compound; symmetry; theory; result; measured
lanthanum borate; #15; r2SCAN; ΔEf -3.32 eV per atom; -
BaCaCdGa2GeO8; Pc; r2SCAN; volume 14.6 A^3/atom; -
Nd11As11Se10; C2/m; r²SCAN+rVV10; volume 24.5 A^3/atom; -
ordered In0.5Ga0.5Sb; #33; HSE06; computed band-gap energy 0.59 eV; In0.5Ga0.5Sb (alloy, F-43m): band gap = 0.34 eV